DFT results

Crystal	Space group	System	Method	Result
PtWO4	Pnma	(101) slab	r2SCAN+U	surface energy per unit area 0.40 J m-2
V2BeSi3	C222_1	(111) slab	r2SCAN	surface energy per unit area 2.12 J m-2
Sr3NdGe4O12	P4/mmm	-	r2SCAN+rVV10	formation energy per atom -2.56 eV atom⁻¹
BaLa2CoS5	I4/mcm	-	Boltzmann equation in r2SCAN	ratio of coherence conductivity κ_c to total lattice thermal conductivity κ_L at 300 K (BTE with the r2SCAN functional) 15.00 %; average phonon linewidth-to-frequency ratio at 300 K from the Boltzmann transport equation with r2SCAN 3.00 %
KMg2BiSe	P2_1/m	-	Kwant, on bands from HSE06 with spin-orbit coupling	J_peak (forward tunnelling) 1.7 log₁₀ of A/cm²; zero-bias tunneling resistance -3.4 log₁₀ of Ω cm²; reverse tunneling current at V_R = 0.3 V 3.9 log₁₀ of A/cm²
Sc4SnS8	C2/m	-	r2SCAN, at 300 K with vibrations	phonon-corrected volume V at 300 K from the r2SCAN meta-GGA 22.63 Å^3/atom
YCoC2	Amm2	-	phonons alone in r2SCAN, at 300 K	electronic mean free path ℓ at T = 300 K calculated with r²SCAN 5.4 nm
CdZn2As2	P4_2/nmc	-	HSE06	calculated E_g^dir 0.81 eV
Cu2AuVSe4	P-42c	(100) slab	r2SCAN	surface energy per unit area 0.42 J m-2
La6Mg23Si	Fm-3m	-	r2SCAN	rigidity modulus 21 GPa; E 53 GPa
Ag2Mg2CdTe4	C2/m	-	HSE06	calculated bandgap energy 0.88 eV
HfTi4B4C3	P-3m1	-	r2SCAN	density 6.38 g/cm³; E_compound − E_competing phases 44 meV/atom; cohesive energy per atom 7.08 eV atom⁻¹; N(E_F) 0.12 per eV per atom